DFT results

TaCu [P4/nmm], (101) surface, 10.4 Å film / HSE03 (remark: doubtful: it includes the strain energy of another functional's geometry) / specific surface energy 2.36 J m⁻²
V5Al3 [I4/mmm], (100) surface, 3.7 Å film / r2SCAN+D3(BJ)-ATM / specific surface energy 2.39 J m⁻²
Ca2SiO4 (calcium orthosilicate) [C2/c, No. 15], (001) face, 11.9 Å film / GGA-PBEsol / specific surface energy 0.72 J m⁻²
PtCo2W [I-4m2, No. 119], (100) face, 7.3 Å film / SevenNet-l3i5 (machine-learned potential) / specific surface energy 2.53 J m⁻²
RhIrGe4 [I41/amd, No. 141], (110) face, 6.2 Å film / HSE12+SOC (remark: doubtful: it includes the strain energy of another functional's geometry) / specific surface energy 1.15 J m⁻²
K5AuCl4 [C2/m], (010) surface, 4.4 Å film / r2SCAN+rVV10 / specific surface energy 0.31 J m⁻²
Ba3Ge4 [Immm, No. 71], (010) face, 5.0 Å film / GGA-PBEsol / specific surface energy 0.77 J m⁻²
Ga2Ir2ScMg [P-3m1, No. 164], (11-20) face, 4.3 Å film / GGA-PBEsol / specific surface energy 1.67 J m⁻²